Relaxed structures from a DFT study of these cases:
- interstitial H in Ti3SiC2 (P63/mmc)
- a neutral C vacancy in Ti3SiC2 (P63/mmc)
- H trapped at a vacancy of C in Ti3SiC2 (P63/mmc)
- a neutral Si vacancy in Ti3SiC2 (P63/mmc)
- H trapped at a vacancy of Si in Ti3SiC2 (P63/mmc)
- a neutral Ti vacancy in Ti3SiC2 (P63/mmc); the lowest of the inequivalent Ti sites, reconstructed, with one Si atom moved from its own site to a site of Ti
- H trapped at a vacancy of Ti in Ti3SiC2 (P63/mmc); the lowest of the inequivalent Ti sites
- H migration by the interstitial mechanism in Ti3SiC2 (P63/mmc)

They can include metastable forms, forms that only their symmetry keeps from distorting, and reference structures, such as a clean host or a free molecule. Many lattices were held, and may come from another functional. Learned potentials proposed many of the starting structures, and made any amorphous part.

A supercell (64 C, 1 H, 32 Si and 95 Ti atoms), relaxed in r2SCAN:
192
Lattice="6.1402 -10.6352 0 -12.2805 0 0 0 0 -17.6722" pbc="T T T"
Ti -10.739 -2.667 -17.658
Ti -1.541 -2.666 -17.661
Ti -6.141 -10.63 -17.632
C -1.536 -9.752 -16.405
C 1.535 -9.752 -16.404
C -4.604 -9.749 -16.383
C 4.604 -9.749 -16.383
C -6.14 -7.09 -16.396
C -3.068 -7.091 -16.403
C -0.001 -7.088 -16.41
C 3.068 -7.091 -16.401
C -7.675 -4.434 -16.403
C -4.605 -4.434 -16.405
C -1.536 -4.434 -16.4
C 1.535 -4.434 -16.399
C -9.21 -1.777 -16.392
C -6.14 -1.774 -16.404
C -3.072 -1.777 -16.394
C 0 -1.777 -16.378
Ti -6.14 -8.857 -15.272
Ti -3.065 -8.863 -15.287
Ti 0 -8.862 -15.293
Ti 3.065 -8.863 -15.287
Ti -7.676 -6.205 -15.289
Ti -4.603 -6.204 -15.29
Ti -1.533 -6.207 -15.292
Ti 1.533 -6.207 -15.291
Ti -9.205 -3.552 -15.283
Ti -3.075 -3.551 -15.284
Ti 0 -3.553 -15.277
Ti -6.139 -3.547 -15.293
Ti -10.741 -0.89 -15.267
Ti -7.672 -0.887 -15.29
Ti -4.607 -0.888 -15.29
Ti -1.54 -0.89 -15.267
Si -3.054 -10.633 -13.253
Si 6.137 -10.629 -13.252
Si -4.598 -7.965 -13.254
Si -1.532 -7.976 -13.257
Si 1.537 -7.975 -13.258
Si 4.6 -7.966 -13.254
Si -6.132 -5.314 -13.255
Si -3.069 -5.321 -13.256
Si -0.001 -5.324 -13.255
Si 3.07 -5.324 -13.256
Si -7.667 -2.661 -13.256
Si -4.606 -2.667 -13.255
Si -1.546 -2.672 -13.252
Si 1.544 -2.673 -13.252
Si -6.138 -0.002 -13.258
Si -3.085 -0.001 -13.254
Ti -6.139 -8.858 -11.231
Ti -3.066 -8.86 -11.224
Ti 0.001 -8.862 -11.223
Ti 3.067 -8.861 -11.225
Ti -7.674 -6.201 -11.223
Ti -4.603 -6.201 -11.222
Ti -1.535 -6.204 -11.22
Ti 1.535 -6.204 -11.221
Ti -9.206 -3.548 -11.224
Ti -6.138 -3.545 -11.217
Ti -3.073 -3.548 -11.223
Ti 0 -3.549 -11.226
Ti -10.742 -0.887 -11.232
Ti -7.671 -0.887 -11.222
Ti -4.607 -0.888 -11.223
Ti -1.538 -0.887 -11.233
C -4.603 -9.747 -10.122
C -1.532 -9.747 -10.111
C 1.532 -9.748 -10.111
C 4.603 -9.747 -10.121
C -6.14 -7.087 -10.112
C -3.069 -7.087 -10.108
C 0 -7.09 -10.109
C 3.069 -7.088 -10.11
C -7.674 -4.431 -10.108
C -4.605 -4.431 -10.105
C -1.536 -4.433 -10.11
C 1.536 -4.433 -10.111
C -9.208 -1.774 -10.115
C -6.139 -1.773 -10.106
C -3.073 -1.774 -10.113
C 0 -1.774 -10.125
Ti -6.14 -10.631 -8.846
Ti 0 -10.633 -8.825
Ti -7.676 -7.97 -8.839
Ti -4.605 -7.97 -8.838
Ti -1.531 -7.974 -8.826
Ti 1.531 -7.974 -8.826
Ti -6.14 -5.317 -8.823
Ti -3.069 -5.315 -8.822
Ti 0.001 -5.319 -8.825
Ti 3.069 -5.316 -8.825
Ti -10.736 -2.664 -8.845
Ti -7.676 -2.658 -8.822
Ti -4.603 -2.657 -8.82
Ti -1.544 -2.663 -8.843
Ti -9.204 -0.003 -8.839
Ti -3.076 -0.003 -8.839
C 3.074 -8.865 -7.551
C 0 -3.544 -7.553
C -10.741 -0.882 -7.563
C -1.539 -0.882 -7.562
C -6.14 -8.863 -7.546
C -3.076 -8.867 -7.549
C -0.001 -8.861 -7.534
C -7.673 -6.205 -7.54
C -4.609 -6.205 -7.537
C -1.535 -6.196 -7.529
C 1.534 -6.196 -7.532
C -9.212 -3.54 -7.534
C -6.14 -3.545 -7.542
C -3.068 -3.539 -7.528
C -7.683 -0.888 -7.538
C -4.597 -0.887 -7.535
Ti -4.584 -9.739 -6.476
Ti 4.582 -9.737 -6.478
Ti 0.001 -1.793 -6.523
Ti -1.537 -9.756 -6.429
Ti 1.533 -9.754 -6.43
Ti -6.142 -7.105 -6.423
Ti -3.075 -7.087 -6.436
Ti 0 -7.083 -6.415
Ti 3.073 -7.085 -6.438
Ti -7.677 -4.43 -6.43
Ti -4.605 -4.429 -6.427
Ti -1.539 -4.421 -6.418
Ti 1.541 -4.42 -6.419
Ti -9.234 -1.763 -6.415
Ti -6.141 -1.773 -6.437
Ti -3.046 -1.759 -6.41
Si -3.177 -10.598 -4.417
Si 3.166 -10.571 -4.418
Si -4.59 -8.095 -4.421
Si 4.574 -8.093 -4.421
Si -1.574 -7.998 -4.418
Si 1.571 -7.991 -4.418
Si -9.2 -5.323 -4.42
Si -6.147 -5.338 -4.418
Si -3.079 -5.329 -4.42
Si 0.004 -5.263 -4.406
Si -7.683 -2.645 -4.42
Si -4.602 -2.634 -4.419
Si -1.296 -2.481 -4.39
Si 1.314 -2.472 -4.394
Si -6.148 -0.017 -4.418
H -0.001 -0.111 -3.197
Ti -4.645 -9.785 -2.388
Ti -1.547 -9.756 -2.406
Ti 1.544 -9.755 -2.405
Ti 4.641 -9.783 -2.388
Ti -6.143 -7.109 -2.416
Ti -3.081 -7.102 -2.401
Ti -0.001 -7.093 -2.416
Ti 3.078 -7.1 -2.4
Ti -7.676 -4.433 -2.405
Ti -4.607 -4.433 -2.407
Ti -1.532 -4.414 -2.416
Ti 1.531 -4.412 -2.415
Ti -9.236 -1.772 -2.417
Ti -6.141 -1.775 -2.398
Ti -3.046 -1.769 -2.42
Si -0.003 -1.721 -2.136
C -6.141 -8.869 -1.276
C -3.082 -8.874 -1.29
C -0.001 -8.866 -1.304
C 3.079 -8.873 -1.288
C -7.673 -6.21 -1.299
C -4.61 -6.21 -1.301
C -1.535 -6.196 -1.311
C 1.532 -6.195 -1.309
C -9.22 -3.54 -1.305
C -6.141 -3.547 -1.295
C -3.062 -3.538 -1.309
C -0.001 -3.494 -1.319
C -10.777 -0.91 -1.277
C -7.689 -0.891 -1.301
C -4.593 -0.891 -1.302
C -1.507 -0.909 -1.276
Ti -4.606 -7.982 -0.007
Ti -1.536 -7.978 -0.014
Ti 1.535 -7.978 -0.013
Ti 4.605 -7.982 -0.006
Ti -6.141 -5.322 -0.014
Ti -3.068 -5.319 -0.016
Ti 0 -5.309 -0.018
Ti 3.067 -5.319 -0.014
Ti -7.679 -2.66 -0.013
Ti -4.602 -2.66 -0.014
Ti -9.219 -0.008 -0.009
Ti -6.141 -0.001 -0.013
Ti -3.062 -0.008 -0.009

A supercell (64 C, 1 H, 32 Si and 95 Ti atoms), relaxed in r2SCAN:
192
Lattice="6.1402 -10.6352 0 -12.2805 0 0 0 0 -17.6722" pbc="T T T"
Ti -6.142 -10.627 -17.652
Ti -7.675 -7.974 -17.669
Ti -4.607 -7.974 -17.67
Ti -10.737 -2.663 -17.664
Ti -1.545 -2.663 -17.666
Ti -9.209 -0.009 -17.668
Ti -3.073 -0.009 -17.668
C -1.538 -9.752 -16.404
C 1.536 -9.753 -16.403
C -4.606 -9.75 -16.387
C 4.604 -9.749 -16.387
C -6.141 -7.089 -16.395
C -3.069 -7.09 -16.399
C -0.001 -7.088 -16.405
C 3.068 -7.09 -16.398
C -7.676 -4.432 -16.401
C -4.605 -4.432 -16.403
C -1.537 -4.433 -16.4
C 1.535 -4.433 -16.399
C -9.211 -1.774 -16.397
C -6.141 -1.774 -16.402
C -3.072 -1.775 -16.398
C -0.001 -1.775 -16.389
Ti -6.14 -8.86 -15.274
Ti -3.067 -8.863 -15.284
Ti 0 -8.865 -15.291
Ti 3.067 -8.864 -15.284
Ti -7.676 -6.203 -15.286
Ti -4.604 -6.202 -15.286
Ti -1.533 -6.205 -15.291
Ti 1.532 -6.206 -15.29
Ti -9.207 -3.549 -15.285
Ti -6.139 -3.546 -15.291
Ti -3.073 -3.549 -15.285
Ti -0.001 -3.549 -15.281
Ti -10.744 -0.889 -15.275
Ti -7.671 -0.89 -15.286
Ti -4.608 -0.89 -15.286
Ti -1.538 -0.89 -15.274
Si -4.6 -7.968 -13.255
Si -1.532 -7.975 -13.257
Si 1.535 -7.975 -13.257
Si 4.601 -7.969 -13.255
Si -6.134 -5.314 -13.254
Si -3.067 -5.316 -13.254
Si -0.002 -5.321 -13.255
Si 3.067 -5.32 -13.255
Si -7.668 -2.661 -13.254
Si -4.605 -2.666 -13.253
Si -1.544 -2.67 -13.254
Si 1.54 -2.67 -13.254
Si -9.2 0 -13.254
Si -6.138 -0.002 -13.255
Si -3.08 -0.003 -13.254
Si -0.003 0 -13.254
Ti -6.14 -8.858 -11.236
Ti -3.067 -8.861 -11.227
Ti 0 -8.861 -11.224
Ti 3.067 -8.861 -11.227
Ti -7.676 -6.202 -11.224
Ti -4.603 -6.201 -11.223
Ti -1.534 -6.203 -11.221
Ti 1.533 -6.204 -11.222
Ti -9.209 -3.547 -11.222
Ti -6.139 -3.545 -11.218
Ti -3.071 -3.547 -11.221
Ti -0.001 -3.549 -11.223
Ti -10.742 -0.889 -11.234
Ti -7.673 -0.887 -11.222
Ti -4.606 -0.888 -11.222
Ti -1.539 -0.889 -11.234
C -4.604 -9.748 -10.125
C -1.533 -9.748 -10.112
C 1.532 -9.748 -10.112
C 4.603 -9.748 -10.124
C -6.14 -7.087 -10.118
C -3.069 -7.088 -10.111
C -0.001 -7.09 -10.108
C 3.068 -7.088 -10.112
C -7.675 -4.431 -10.108
C -4.605 -4.431 -10.106
C -1.536 -4.433 -10.108
C 1.535 -4.432 -10.109
C -9.208 -1.774 -10.115
C -6.14 -1.773 -10.107
C -3.072 -1.774 -10.113
C -0.001 -1.774 -10.124
Ti -6.141 -10.632 -8.862
Ti 0 -10.633 -8.827
Ti -4.605 -7.976 -8.835
Ti -1.534 -7.976 -8.827
Ti 1.533 -7.975 -8.827
Ti 4.604 -7.976 -8.836
Ti -6.141 -5.318 -8.826
Ti -3.069 -5.316 -8.822
Ti 0 -5.316 -8.823
Ti 3.068 -5.317 -8.825
Ti -10.743 -2.66 -8.834
Ti -7.678 -2.658 -8.824
Ti -4.602 -2.658 -8.822
Ti -1.538 -2.66 -8.832
Ti -9.209 -0.001 -8.833
Ti -3.072 0 -8.833
C -6.141 -8.855 -7.569
C -3.075 -8.866 -7.555
C 3.073 -8.865 -7.556
C -10.736 -0.886 -7.572
C -1.545 -0.886 -7.571
C -0.001 -8.862 -7.537
C -7.673 -6.207 -7.543
C -4.609 -6.206 -7.541
C -1.537 -6.197 -7.529
C 1.535 -6.198 -7.531
C -9.213 -3.54 -7.533
C -6.14 -3.546 -7.544
C -3.067 -3.539 -7.528
C 0 -3.545 -7.542
C -7.684 -0.889 -7.538
C -4.597 -0.888 -7.536
Ti -4.632 -9.766 -6.456
Ti 4.63 -9.764 -6.456
Ti 0.001 -1.736 -6.488
Ti -1.546 -9.753 -6.434
Ti 1.542 -9.752 -6.434
Ti -6.142 -7.102 -6.431
Ti -3.082 -7.099 -6.439
Ti -0.001 -7.088 -6.42
Ti 3.079 -7.098 -6.439
Ti -7.678 -4.431 -6.432
Ti -4.605 -4.431 -6.429
Ti -1.535 -4.42 -6.419
Ti 1.536 -4.42 -6.421
Ti -9.229 -1.765 -6.411
Ti -6.141 -1.774 -6.44
Ti -3.052 -1.762 -6.407
H -0.003 -0.008 -5.589
Si -3.148 -10.569 -4.414
Si 3.139 -10.552 -4.414
Si -4.612 -8.101 -4.417
Si 4.599 -8.096 -4.417
Si -1.581 -7.995 -4.417
Si 1.573 -7.989 -4.417
Si -9.194 -5.332 -4.42
Si -6.148 -5.342 -4.419
Si -3.086 -5.338 -4.42
Si 0.001 -5.29 -4.404
Si -7.679 -2.653 -4.422
Si -4.606 -2.642 -4.422
Si -1.318 -2.511 -4.37
Si 1.338 -2.514 -4.378
Si -6.146 -0.02 -4.419
Ti -1.535 -9.754 -2.402
Ti 1.531 -9.752 -2.402
Ti -4.587 -9.744 -2.363
Ti 4.583 -9.742 -2.363
Ti -6.143 -7.114 -2.411
Ti -3.078 -7.093 -2.398
Ti -0.002 -7.095 -2.414
Ti 3.074 -7.091 -2.398
Ti -7.675 -4.436 -2.404
Ti -4.609 -4.435 -2.406
Ti -1.538 -4.42 -2.418
Ti 1.536 -4.419 -2.417
Ti -9.225 -1.768 -2.422
Ti -6.141 -1.776 -2.398
Ti -3.057 -1.765 -2.425
Si -0.006 -1.815 -2.115
C -6.141 -8.873 -1.285
C -3.081 -8.876 -1.282
C -0.002 -8.865 -1.297
C 3.078 -8.875 -1.282
C -7.674 -6.209 -1.296
C -4.61 -6.209 -1.297
C -1.536 -6.198 -1.306
C 1.533 -6.198 -1.304
C -9.218 -3.538 -1.306
C -6.141 -3.548 -1.294
C -3.064 -3.538 -1.31
C -0.002 -3.526 -1.308
C -10.789 -0.902 -1.321
C -7.685 -0.891 -1.299
C -4.597 -0.891 -1.3
C -1.497 -0.901 -1.317
Ti -1.536 -7.977 -0.009
Ti 1.534 -7.977 -0.009
Ti -6.141 -5.321 -0.012
Ti -3.07 -5.317 -0.013
Ti -0.001 -5.312 -0.015
Ti 3.067 -5.318 -0.012
Ti -7.678 -2.66 -0.014
Ti -4.603 -2.66 -0.014
Ti -6.141 -0.002 -0.009
